First-principles data

Formula; Symmetry; System; Method; Remark; Formation energy [eV/atom]
monoclinic vanadium molybdenum niobium sulfide (VMoNbS6); Cm, No. 8; free-standing 2D crystal, 1 layer; r²SCAN-L; doubtful: it includes the strain energy of another functional's geometry; -1.03